Simulation summary

freestanding HfO₂ membrane with (101) faces and 6 cation layers, derived from the tetragonal P42/nmc polymorph, indexed on a 3.6 × 3.6 × 5.2 Å cell, 1×2 cell, bare, doped with 2 La for Hf and 1 O vacancy per 89 Å² cell, dopants in the second cation layer by r2SCAN+rVV10 (remark: not checked against measurements; the doped film is only metastable) -> solution energy (taking up hexagonal La2O3 and giving off monoclinic HfO2) -0.433 eV per La, change on doping in the vacuum-level step (face near the dopants minus far face) -0.10 eV